Formula	Space group	Case	Method	Result
CaMnB4	Cmmm	-	r2SCAN	heat of formation -0.43 eV per atom
LiNbB<sub>4</sub>	P6/mmm	spin-orbit: if heavy	r2SCAN	electron-phonon-coupling-weighted log-average phonon energy 48.0 meV; r2SCAN λ⟨ω²⟩ with spin-orbit correction where applied 582 meV²
LaCo4Sn3Sb9	R3	-	strained cells' stresses (r²SCAN+rVV10)	longitudinal modulus used as AMSET input 186 GPa
CaGa<sub>2</sub>Ge<sub>2</sub>As<sub>2</sub>	R-3m	-	r²SCAN+rVV10	heat of formation -0.56 eV per atom